{"formula": "Rb₂Sn₂O₅", "sg": "P4/mmm", "case": "ε_[100] = +1.2%, uniaxial", "xc": "PBE", "cell volume per atom [Å3/atom]": 16.9}
{"formula": "CeLaSb2Te2", "sg": "P4mm", "case": "-1% uniaxial strain along [100]", "xc": "PET-OMat-S (machine-learned potential)", "cell volume per atom [Å3/atom]": 30.5}